Simulation summary

## pristine rhodium (111) substrate, surface Rh atom (bonded to H and 9 Rh; 0.1 Å above the adsorbate-free surface's top heavy atom) beside intact adsorbed SiMe3(NHSiMe3), θ = 1.01 nm⁻²
r²SCAN ΔSCF on r²SCAN+rVV10 geometries results
remark: its lab check passed, but had no case like this; at best metastable, as a reacted form is lower
binding energy E_b of the rhodium 3d5/2 level with respect to the Fermi energy after calibration to one experimental line: 306.88 eV
Rh 3d5/2 chemical shift referenced to the substrate's own Rh 3d5/2 line: -0.34 eV
initial-state contribution to the Rh 3d5/2 core-level shift relative to the substrate peak: -0.41 eV
Rh 3d5/2 XPS shift due to final-state effects, measured from the substrate's own peak: 0.07 eV